First-principles data

Ag15InSn4 (P4/mmm); r2SCAN meta-GGA; a-axis lattice constant 4.188 angstrom; lattice constant c 21.43 angstrom
N₄WZn₃ (I4̄2m), P-on-N substitution (P_N), 1 of 16 replaced; r2SCAN meta-GGA; a-axis lattice constant 4.669 angstrom; lattice constant c 9.210 angstrom; avg. dopant–NN distance (4 neighbors) 2.263 angstrom; volumetric strain based on volume per atom 3.431 %
CaNiSi2 (C2/c), Pb substituting for Si (4-fold site), 1 in 16; r2SCAN meta-GGA; a-axis lattice constant 4.154 angstrom; b-axis length 16.84 angstrom; lattice constant c 3.938 angstrom; avg. dopant–NN distance (4 neighbors) 2.537 angstrom; volumetric strain based on volume per atom 3.264 %
Ge₆Ir₄Y (I4̄2m); r2SCAN meta-GGA; a-axis lattice constant 6.605 angstrom; lattice constant c 8.956 angstrom; density ρ 10.99 g/cm^3; mean nearest-neighbour (NN) spacing 2.477 angstrom; shortest interatomic contact 2.397 angstrom
Al₇Cu₂Hf₃ (C2/m); r2SCAN meta-GGA; a-axis lattice constant 9.082 angstrom; b-axis length 5.244 angstrom; lattice constant c 8.636 angstrom
AuBaSn (P6₃/mmc), Pb-on-Sn substitution (Pb_Sn), 1 of 8 replaced; r2SCAN meta-GGA; a-axis lattice constant 4.735 angstrom; lattice constant c 9.984 angstrom; avg. dopant–NN distance (3 neighbors) 2.823 angstrom; volumetric strain based on volume per atom 0.547 %
B₆Co₂₁Mn₂ (Fm3̄m), Al-on-B substitution (Al_B), 1 of 6 replaced; r2SCAN meta-GGA; a-axis lattice constant 10.56 angstrom; avg. dopant–NN distance (8 neighbors) 2.269 angstrom; volumetric strain based on volume per atom 4.394 %
Al₂NiSc, (001) film, thickness: approx. 13 Å; DFT (PBEsol); a-axis lattice constant 3.974 angstrom; b-axis length 9.447 angstrom; mean nearest-neighbour (NN) spacing 2.463 angstrom; out-of-plane distance between the outermost atoms 12.41 angstrom
AlAsIn₃Sb₃ (Amm2), Si-on-Al substitution (Si_Al), 1 of 4 replaced; r2SCAN meta-GGA; a-axis lattice constant 4.487 angstrom; b-axis length 9.024 angstrom; lattice constant c 12.70 angstrom; avg. dopant–NN distance (4 neighbors) 2.639 angstrom; volumetric strain based on volume per atom 0.480 %
As₅Ga₄In₂Sb (Pm); r2SCAN meta-GGA; a-axis lattice constant 7.250 angstrom; b-axis length 4.152 angstrom; lattice constant c 10.21 angstrom
FrNbF6 (R-3); DFT (PBEsol); a-axis lattice constant 8.123 angstrom; lattice constant c 8.303 angstrom; density ρ 4.514 g/cm^3; mean nearest-neighbour (NN) spacing 2.066 angstrom; shortest interatomic contact 1.905 angstrom
stannite-type Cu₂GeTe₄Zn, Pt-on-Cu substitution (Pt_Cu), 1 of 10 replaced; r2SCAN meta-GGA; a-axis lattice constant 6.040 angstrom; lattice constant c 12.00 angstrom; avg. dopant–NN distance (4 neighbors) 2.587 angstrom; volumetric strain based on volume per atom 0.422 %
Al₂Ga₃In₃P₈ (Pm); r2SCAN meta-GGA; a-axis lattice constant 6.905 angstrom; b-axis length 3.977 angstrom; lattice constant c 13.21 angstrom
CoH₆LaSr (F4̄3m); DFT (PBEsol); a-axis lattice constant 7.271 angstrom
WFe4Al (F-43m), Zn substituting for Al, 1 in 4; r2SCAN meta-GGA; a-axis lattice constant 6.710 angstrom; avg. dopant–NN distance (16 neighbors) 2.808 angstrom; volumetric strain based on volume per atom -0.229 %
Ge₂Sr (R3̄m); r2SCAN meta-GGA; a-axis lattice constant 4.108 angstrom; lattice constant c 32.01 angstrom; density ρ 4.959 g/cm^3; mean nearest-neighbour (NN) spacing 2.773 angstrom; shortest interatomic contact 2.565 angstrom
AsAuO₄ (I4̄); r2SCAN meta-GGA; a-axis lattice constant 6.035 angstrom; lattice constant c 4.471 angstrom
Ba₃O₄Pt (I4/mmm), Li-on-Pt substitution (Li_Pt), 1 of 4 replaced; r2SCAN meta-GGA; a-axis lattice constant 6.388 angstrom; lattice constant c 7.152 angstrom; avg. dopant–NN distance (4 neighbors) 2.044 angstrom; volumetric strain based on volume per atom 0.168 %
YbHg (Pm-3m), Sc substituting for Yb, 1 in 16; DFT (PBEsol); a-axis lattice constant 3.651 angstrom; avg. dopant–NN distance (8 neighbors) 3.078 angstrom; volumetric strain based on volume per atom -1.046 %
Al₈LaSc₃ (P3m1); r2SCAN meta-GGA; a-axis lattice constant 5.445 angstrom; lattice constant c 8.956 angstrom
BrILi₂ (I4̄2d); HSE06 hybrid DFT; a-axis lattice constant 6.133 angstrom; lattice constant c 12.24 angstrom; density ρ 3.182 g/cm^3; mean nearest-neighbour (NN) spacing 2.605 angstrom; shortest interatomic contact 2.551 angstrom
As₂Ca (Pnma), Ge-on-As substitution (Ge_As) (7-fold site), 1 of 16 replaced; r2SCAN meta-GGA; a-axis lattice constant 6.948 angstrom; b-axis length 3.755 angstrom; lattice constant c 10.65 angstrom; avg. dopant–NN distance (2 neighbors) 2.497 angstrom; volumetric strain based on volume per atom 0.055 %
CaLaCuGa, (110) film, about 10 Å thick; DFT (PBEsol); a-axis lattice constant 5.107 angstrom; b-axis length 7.222 angstrom; mean nearest-neighbour (NN) spacing 2.920 angstrom; out-of-plane distance between the outermost atoms 8.124 angstrom
HIOSr (C2/m), Br-on-I substitution (Br_I), 25% Br doping; HSE06 hybrid DFT (remark: doubtful); a-axis lattice constant 12.14 angstrom; volumetric strain based on volume per atom -2.526 %
MoNb₂W (F4̄3m); r2SCAN meta-GGA; a-axis lattice constant 6.441 angstrom; density ρ 11.57 g/cm^3; mean nearest-neighbour (NN) spacing 2.789 angstrom; shortest interatomic contact 2.789 angstrom
Sb₅Ti₁₀V (C2); r2SCAN meta-GGA; a-axis lattice constant 11.74 angstrom; b-axis length 10.49 angstrom; lattice constant c 5.283 angstrom
V7Al (R-3m); r2SCAN meta-GGA; a-axis lattice constant 8.518 angstrom; lattice constant c 10.32 angstrom
C₆Mn₂₃ (Fm3̄m), Re-on-Mn substitution (Re_Mn) (12-fold site), 1 of 23 replaced; r2SCAN meta-GGA (remark: doubtful); a-axis lattice constant 10.49 angstrom; avg. dopant–NN distance (12 neighbors) 2.512 angstrom; volumetric strain based on volume per atom -0.536 %
chalcopyrite AgGaSe2 (I-42d); DFT (PBEsol); a-axis lattice constant 5.924 angstrom; lattice constant c 11.15 angstrom; density ρ 5.696 g/cm^3; mean nearest-neighbour (NN) spacing 2.477 angstrom; average nearest-neighbor distance around Ag (CN = 4) 2.600 angstrom [experiment: a = 5.985, c = 10.9 Å (chalcopyrite, 298 K), density = 5.84 g/cm³ (chalcopyrite, X-ray)]
TiAuAl, (11-20) film, about 9 Å thick; DFT (PBEsol); a-axis lattice constant 5.681 angstrom; b-axis length 7.637 angstrom; mean nearest-neighbour (NN) spacing 2.656 angstrom; out-of-plane distance between the outermost atoms 6.953 angstrom
Sc5C (R-3m), B substituting for C, 1 in 4; r2SCAN meta-GGA; a-axis lattice constant 3.343 angstrom; lattice constant c 40.85 angstrom; avg. dopant–NN distance (6 neighbors) 2.333 angstrom; volumetric strain based on volume per atom 1.788 %
Ba2CaAl2As4 (P-1), Sn substituting for Al, 1 in 8; r2SCAN meta-GGA; a-axis lattice constant 4.223 angstrom; b-axis length 7.776 angstrom; lattice constant c 8.268 angstrom; avg. dopant–NN distance (4 neighbors) 2.707 angstrom; volumetric strain based on volume per atom 1.362 %